Crystal, Symmetry, Theory, Remark, Net magnetic moment [μB per atom]
V3MoC4, Pm-3m, DFT (r2SCAN), -, 0.00
orthorhombic praseodymium actinium nitride PrAcN2, Cmmm, DFT (r2SCAN), 4f moments left out, 0.00
Co9O, P-3m1, DFT (PBE), -, 1.33
monoclinic manganese fluoride Mn2F5, C2/c, PBE+U, the magnetic order is undecided, 0.14
alpha-VO(SO4), P4/n, r²SCAN+rVV10, -, 0.14
monoclinic AsF, P21/m, r²SCAN+rVV10, -, 0.00
monoclinic Be3Ga2B2S9, Cc, DFT (r2SCAN), -, 0.00
monoclinic MnSnO3(OH), Pc, r²SCAN+rVV10, the magnetic order is undecided, 0.57
cubic cesium silver molybdenum chloride Cs2AgMoCl6, Fm-3m, r²SCAN+rVV10, -, 0.00
tetragonal potassium manganese zinc arsenide KMn2Zn2As3, P-4m2, DFT (r2SCAN), -, 0.00
monoclinic tungsten rhenium oxide WReO4, P2/c, DFT (r2SCAN), -, 0.00
orthorhombic strontium gadolinium iron oxide SrGd2Fe2O7, Cmc21, r²SCAN+U, -, 0.00
rhombohedral lead platinum chloride PbPtCl6, R-3m, r²SCAN+rVV10, -, 0.00
orthorhombic Ba-Bi compound Ba2Bi3, Immm, DFT (PBE), -, 0.00
tetragonal Fe-Co-Rh compound Fe6CoRh, I4/mmm, DFT (r2SCAN), -, 2.42
monoclinic copper iron fluoride CuFeF6, P2/c, DFT (PBE), -, 0.00